Simulation summary

RbYTe₅ in P4bm
functional: r2SCAN+rVV10
ΔHf: -0.8 eV atom⁻¹

CsTl₄F₅ in P2₁/m
functional: r²SCAN
ΔHf: -2.0 eV atom⁻¹

Li9Mn2P4H in I4/m
functional: r2SCAN+rVV10
ΔHf: -0.7 eV atom⁻¹

Tl₂AgCuTe₂ in P4/nmm
functional: r2SCAN+rVV10
ΔHf: -0.2 eV atom⁻¹